Computed values

crystal, symmetry, theory, formation energy per atom [eV/atom]
Mo2SSe3, C2/m, MACE-MPA-0+D3(BJ) (machine-learned potential), -0.76
BaPt2B2C, I4/mmm, MS-PBEl, -0.37